* amorphous HfO2 film surface with an areal OH density of 6.7/nm², reaction O-[C3H9Si]* + HfCp2Me2 → O-Hf(C5H5)2Me* + [C3H9Si]Me (HfCp2Me2 = bis(cyclopentadienyl)dimethylhafnium) at a full inhibitor layer of (dimethylamino)trimethylsilane (bound by SiMe3(NMe2) + H* → SiC3H9* + C2H7N; 2.5 per nm²), less one molecule per cell,, in-plane cell area 1.19 nm²: HSE06-D3(BJ)//r2SCAN+rVV10 (remark: not checked against measurements; one patch of a glass that a learned potential made) adsorbed-product state energy with respect to the isolated reactants -0.06 eV, ΔE_rxn (separated reactants → separated products) -1.04 eV
* Si-terminated C49-TiSi2(021) slab (cell edges a < c < b) with adsorbed CH3I: detailed balance with unit sticking on r2SCAN+rVV10//rev-vdW-DF2 (remark: the same calculation in rev-vdW-DF2 missed its lab check on binding energies) log10 of the desorption rate constant in s⁻¹ at 200 °C 10.0, log10 of the desorption rate constant in s⁻¹ at 300 °C 10.9, log10 of the desorption rate constant in s⁻¹ at 400 °C 11.4
* solid C14H36N8Si (SMILES CN(C)C(=N[Si](N=C(N(C)C)N(C)C)(N(C)C)N(C)C)N(C)C), molecular solid, P21/c, 4 f.u. per primitive cell, assumed isostructural with the germanium analogue: r2SCAN+rVV10//rev-vdW-DF2 (remark: the same calculation in rev-vdW-DF2 missed its lab check on differences between like compounds) electronic sublimation energy (no vibrational corrections) 140.0 kJ/mol, heat of sublimation at 298 K (approximated as static energy − 2RT) 135.1 kJ/mol
* gaseous Mg(iPr-fmd)2, iPr-fmd: N,N'-diisopropylformamidinato: PBE0-D3(BJ) electric dipole moment 0.00 D, HOMO level -5.62 eV, calculated E_gap (HOMO-LUMO) 5.41 eV, zero-point vibrational correction 1135.2 kJ/mol, S° at T = 298 K 688 J/(mol K), wavenumber of the strongest IR-active mode in the harmonic approximation 1627 cm-1
* cubic aluminum antimonide (AlSb) (F-43m), γ-line for a rigid shift of 1/2[1-10] on the (111) plane, shuffle plane, p-type with a carrier density of 2×10²⁰ cm⁻³: HSE06 on r2SCAN geometries (remark: not checked against measurements) unstable stacking fault energy γ_usf with in-plane relaxation also allowed 930 mJ/m²
* gaseous Ni(OMe), name: methoxonickel: CCSD(T)//ωB97X-D3(BJ) (remark: not checked against measurements; spin-contaminated; a ground state's spin is unsure; an electronic state is unsure) adiabatic electron affinity 1.16 eV
* (110) face of silicon whose topmost atoms each carry a single hydrogen atom, F atom (in CHF2; bonded to C; one of 2 alike) of reacted CF2 (turned into CHF2 (with H from the slab, on Si)), coverage = 0.80/nm2: r2SCAN ΔSCF on r2SCAN+rVV10 geometries (remark: not checked against measurements; other products may be lower) chemical shift ΔEb of the fluorine 1s binding energy relative to fluorine bonded to carbon in CF2 vapour -4.34 eV, initial-state term of ΔEB(F 1s) relative to F attached to C in CF2 gas -2.03 eV, final-state contribution to the F 1s core-level shift relative to F bonded to C in gas-phase CF2 -2.31 eV
* single Ta adatom on uncoated AlN(10-10): transition-state theory on rev-vdW-DF2 with r2SCAN+rVV10's prefactor (remark: the same calculation in r2SCAN+rVV10 missed its lab check on barriers; assumes that the spin changes freely along the path) jump rate per path in the next-easiest direction after the easiest at 25 °C 9e-43 s⁻¹, jump rate per path in the next-easiest direction after the easiest at 100 °C 1.1e-31 s⁻¹, jump rate per path in the next-easiest direction after the easiest at 250 °C 5e-19 s⁻¹, jump rate per path in the next-easiest direction after the easiest at 400 °C 5.2e-12 s⁻¹